Calculated properties

We ran PBEsol on Ga5NP3As (No. 160) and found that its lowest optical phonon at the zone centre (negative if imaginary) is 49.80 cm⁻¹.
We ran rMS-RPBEl on CaNiSi2 (No. 194) (remark: doubtful: it includes the strain energy of another functional's geometry) and found that its energy of formation is -0.5 eV/atom.
We ran r²SCAN on Al5B20C2N23 (P1) (middle pair) and found that its lattice constant a is 6.472 Å, its lattice constant b is 8.036 Å, its lattice constant c is 8.076 Å and its shortest distance between the two C atoms is 3.151 Å.
When YPt2In (No. 11) is calculated with WC (remark: doubtful: it includes the strain energy of another functional's geometry), the energy of formation is -0.9 eV/atom.
When a neutral O vacancy (6-fold site) in Ba2CuWO6 (I4/mmm) (30-atom cell) is calculated with HISS (remark: doubtful), the computed widest gap near the Fermi level is 1.931 eV.
When a nanosheet of Bi4Sb2Se4Te5 (No. 8) (thickness 1 layer) is calculated with HSE06+D3, the cleavage energy is 0.2 J/m2.
We ran r2SCAN+rVV10 on Ni5AsTe2 (No. 139) and found that its energy of formation is -0.2 eV/atom.
We ran HSE06 on neutral V_Pd in TaPdZn2 (No. 123) (periodic cell with 32 atoms) and found that its density of states within about 0.4 eV of the Fermi level is 0.346 states/eV per atom.
We ran r²SCAN on Ag_Cd in CdGaSbSe (No. 160) (25% Ag-doped) and found that its lattice constant a is 4.289 Å, its lattice constant c is 21.43 Å, its mean distance from the doped site to its 4 nearest neighbours is 2.656 Å and its change in volume per atom is -1.360 %.
When OsSbTe (0 0 1) (No. 14) (9.2 Å thick layer) is calculated with r²SCAN, the surface energy is 1.1 J/m2.
We ran r²SCAN on the (11-20) surface of In4GaAsSb4 (R3m) (6.7 Å film) and found that its surface energy is 0.5 J/m2.
When a neutral La vacancy (site 3 of 3) in La5Y3Sb8 (R-3m) (32-atom cell) is calculated with r²SCAN, the mean outward shift of the defect site's first shell of neighbours is 0.040 Å and the largest shift of a host atom is 0.071 Å.
When Cr2Fe5 (0 0 1) (No. 139) (9.6 Å thick layer) is calculated with r²SCAN, the work function is 3.9 eV.
When the (110) surface of Ba3CuIn (C2/m) (8.4 Å film) is calculated with r2SCAN+SOC (remark: doubtful: it includes the strain energy of another functional's geometry), the surface energy is 0.4 J/m2.
When MoRuGe4 (No. 11) is calculated with PET-MAD-S 1.6 (machine-learned potential), the energy of formation is -0.1 eV/atom.
We ran MACE-MPA-0 (machine-learned potential) on ordered GaAs0.125P0.375Sb0.5 (No. 12) and found that its energy of formation is 0.0 eV/atom.